Within r2SCAN, ordered Na0.5Li0.5AsS2 (P1, no. 1) is found to have a dE_g/dP of -142 meV/GPa, a computed band gap volume deformation potential of 3.20 eV, a computed volume deformation potential of the minimum direct band gap of 2.89 eV and a modulus of hydrostatic compression of 22.6 GPa.
Within r²SCAN+rVV10, (C6H6O2)(C10H2N4) (P-1, no. 2) is found to have a dE_g/dP of 26.1 meV/GPa, a computed band gap volume deformation potential of -0.34 eV, a computed volume deformation potential of the minimum direct band gap of -0.56 eV and a modulus of hydrostatic compression of 12.9 GPa.
Within r2SCAN, K2Pb2O3 (I213, no. 199) is found to have a dE_g/dP of -74.3 meV/GPa, a computed band gap volume deformation potential of 1.82 eV, a computed volume deformation potential of the minimum direct band gap of 2.02 eV and a modulus of hydrostatic compression of 24.5 GPa.
Within r2SCAN, KAu(IO3)4 (C2, no. 5) is found to have a dE_g/dP of 10.3 meV/GPa, a computed band gap volume deformation potential of -0.22 eV, a computed volume deformation potential of the minimum direct band gap of -0.44 eV and a modulus of hydrostatic compression of 20.9 GPa.
Within r2SCAN, Zn3BeS4 (P-43m, no. 215) is found to have a dE_g/dP of 64.4 meV/GPa, a computed band gap volume deformation potential of -5.34 eV, a computed volume deformation potential of the minimum direct band gap of -5.34 eV and a modulus of hydrostatic compression of 82.9 GPa.
InHfIrO6 (P42nm) was studied in r2SCAN, where its dE_g/dP equals -0.5 meV/GPa, its computed band gap volume deformation potential equals 0.10 eV, its computed volume deformation potential of the minimum direct band gap equals -0.12 eV, its logarithmic derivative of the magnetic moment with respect to volume equals 0.15 and its modulus of hydrostatic compression equals 216 GPa.
BaY2Ge3O10 (P21/m, no. 11) was studied in r2SCAN, where its dE_g/dP equals 40.6 meV/GPa, its computed band gap volume deformation potential equals -3.78 eV, its computed volume deformation potential of the minimum direct band gap equals -3.27 eV and its modulus of hydrostatic compression equals 93.2 GPa.
ordered Sr0.5Ca0.5AgF3 (P21/c, no. 14) was studied in r2SCAN, where its dE_g/dP equals -17.6 meV/GPa, its computed band gap volume deformation potential equals 1.04 eV, its computed volume deformation potential of the minimum direct band gap equals 1.10 eV and its modulus of hydrostatic compression equals 59.2 GPa.
Within r²SCAN+rVV10, Nb2Sb2S7 (Imm2, no. 44) is found to have a dE_g/dP of -49.9 meV/GPa, a computed band gap volume deformation potential of 0.69 eV, a computed volume deformation potential of the minimum direct band gap of 0.10 eV and a modulus of hydrostatic compression of 13.9 GPa.
Within r²SCAN+U, CaFeP2O7 (P-1) is found to have a dE_g/dP of -3.4 meV/GPa, a computed band gap volume deformation potential of 0.25 eV, a computed volume deformation potential of the minimum direct band gap of 0.35 eV, a logarithmic derivative of the magnetic moment with respect to volume of 0.03 and a modulus of hydrostatic compression of 75.6 GPa.
BaCoTeO5 (C2/c, no. 15) was studied in r²SCAN+U, where its dE_g/dP equals 37.9 meV/GPa, its computed band gap volume deformation potential equals -2.74 eV, its logarithmic derivative of the magnetic moment with respect to volume equals 0.03 and its modulus of hydrostatic compression equals 72.3 GPa.
Within r2SCAN, pectolite (NaCa2Si3O8(OH)) is found to have a dE_g/dP of 56.7 meV/GPa, a computed band gap volume deformation potential of -5.16 eV, a computed volume deformation potential of the minimum direct band gap of -5.09 eV and a modulus of hydrostatic compression of 90.9 GPa.
Cs(C2HO4)(C2H2O4)·2H2O (P-1, no. 2) was studied in r²SCAN+rVV10, where its dE_g/dP equals -15.7 meV/GPa, its computed band gap volume deformation potential equals 0.30 eV, its computed volume deformation potential of the minimum direct band gap equals 0.28 eV and its modulus of hydrostatic compression equals 19.3 GPa.
Within r²SCAN+rVV10, Bi3InS6 (P21/m, no. 11) is found to have a dE_g/dP of -34.9 meV/GPa, a computed band gap volume deformation potential of 1.16 eV and a modulus of hydrostatic compression of 33.2 GPa.
Within r2SCAN, YPS (Pnma, no. 62) is found to have a dE_g/dP of -25.6 meV/GPa, a computed band gap volume deformation potential of 2.18 eV and a modulus of hydrostatic compression of 85.3 GPa.
Tl2Hg2PdCl8 (C2/m, no. 12) was studied in r²SCAN+rVV10, where its dE_g/dP equals -56.2 meV/GPa, its computed band gap volume deformation potential equals 1.19 eV, its computed volume deformation potential of the minimum direct band gap equals 1.12 eV and its modulus of hydrostatic compression equals 21.2 GPa.
Within r2SCAN, NaLa(SeO3)2 (P21/c, no. 14) is found to have a dE_g/dP of -1.2 meV/GPa, a computed band gap volume deformation potential of 0.06 eV, a computed volume deformation potential of the minimum direct band gap of -0.17 eV and a modulus of hydrostatic compression of 54.4 GPa.
Within r²SCAN+rVV10, C6H7Cl2N (P-1) is found to have a dE_g/dP of 11.6 meV/GPa, a computed band gap volume deformation potential of -0.18 eV, a computed volume deformation potential of the minimum direct band gap of -0.32 eV and a modulus of hydrostatic compression of 15.8 GPa.
Cs2GeP2 (Ibam, no. 72) was studied in r²SCAN+rVV10, where its dE_g/dP equals -24.4 meV/GPa, its computed band gap volume deformation potential equals 0.52 eV, its computed volume deformation potential of the minimum direct band gap equals 0.31 eV and its modulus of hydrostatic compression equals 21.5 GPa.
Within r²SCAN+U, LaCoF5 (C2/c, no. 15) is found to have a dE_g/dP of -12.0 meV/GPa, a computed band gap volume deformation potential of 0.95 eV, a computed volume deformation potential of the minimum direct band gap of 0.94 eV, a logarithmic derivative of the magnetic moment with respect to volume of 0.02 and a modulus of hydrostatic compression of 79.4 GPa.
Fe2O2(TeO3) (P21/c, no. 14) was studied in r²SCAN+U, where its dE_g/dP equals 1.6 meV/GPa, its computed band gap volume deformation potential equals -0.17 eV, its computed volume deformation potential of the minimum direct band gap equals -0.05 eV, its logarithmic derivative of the magnetic moment with respect to volume equals 0.07 and its modulus of hydrostatic compression equals 102 GPa.
Within r²SCAN+rVV10, ordered CaTe0.2Se0.8 (I4/m, no. 87) is found to have a dE_g/dP of -50.4 meV/GPa, a computed band gap volume deformation potential of 2.55 eV, a computed volume deformation potential of the minimum direct band gap of 1.76 eV and a modulus of hydrostatic compression of 50.6 GPa.
Sr4Ti3Nb2O15 (R-3m, no. 166) was studied in r2SCAN, where its dE_g/dP equals 11.4 meV/GPa, its computed band gap volume deformation potential equals -2.20 eV, its computed volume deformation potential of the minimum direct band gap equals -2.25 eV and its modulus of hydrostatic compression equals 194 GPa.
C16H12N2S2 (P21/m) was studied in r²SCAN+rVV10, where its dE_g/dP equals -53.8 meV/GPa, its computed band gap volume deformation potential equals 0.75 eV, its computed volume deformation potential of the minimum direct band gap equals 0.75 eV and its modulus of hydrostatic compression equals 13.8 GPa.
KPr(SeO4)2 (P21/c) was studied in r2SCAN (remark: 4f levels left out), where its dE_g/dP equals 14.8 meV/GPa, its computed band gap volume deformation potential equals -0.58 eV, its computed volume deformation potential of the minimum direct band gap equals -0.58 eV and its modulus of hydrostatic compression equals 39.3 GPa.
Within r²SCAN+rVV10, C8H18N3S3V (P21) is found to have a dE_g/dP of -72.6 meV/GPa, a computed band gap volume deformation potential of 0.92 eV, a computed volume deformation potential of the minimum direct band gap of 0.90 eV and a modulus of hydrostatic compression of 12.6 GPa.
Within r²SCAN+U, FePtSbO6 (P-31c) is found to have a dE_g/dP of 16.0 meV/GPa, a computed band gap volume deformation potential of -2.93 eV, a computed volume deformation potential of the minimum direct band gap of -3.19 eV, a logarithmic derivative of the magnetic moment with respect to volume of 0.02 and a modulus of hydrostatic compression of 183 GPa.
Na5GeP3 (P21/c, no. 14) was studied in r2SCAN, where its dE_g/dP equals -7.4 meV/GPa, its computed band gap volume deformation potential equals 0.24 eV, its computed volume deformation potential of the minimum direct band gap equals -0.61 eV and its modulus of hydrostatic compression equals 32.5 GPa.
Within r2SCAN, BaMgZn2F8 (P-1, no. 2) is found to have a dE_g/dP of 29.5 meV/GPa, a computed band gap volume deformation potential of -1.47 eV, a computed volume deformation potential of the minimum direct band gap of -1.21 eV and a modulus of hydrostatic compression of 49.8 GPa.
Within r²SCAN+U, Ag3FeF8 (P1) is found to have a dE_g/dP of -92.9 meV/GPa, a computed band gap volume deformation potential of 2.63 eV, a computed volume deformation potential of the minimum direct band gap of 1.99 eV, a logarithmic derivative of the magnetic moment with respect to volume of 0.14 and a modulus of hydrostatic compression of 28.3 GPa.
C12H19NO4 (P21, no. 4) was studied in r²SCAN+rVV10, where its dE_g/dP equals -75.0 meV/GPa, its computed band gap volume deformation potential equals 1.22 eV, its computed volume deformation potential of the minimum direct band gap equals 1.23 eV and its modulus of hydrostatic compression equals 16.3 GPa.
Cs3YF6 (I4/mmm, no. 139) was studied in r2SCAN, where its dE_g/dP equals 15.8 meV/GPa, its computed band gap volume deformation potential equals -0.29 eV, its computed volume deformation potential of the minimum direct band gap equals -0.21 eV and its modulus of hydrostatic compression equals 18.2 GPa.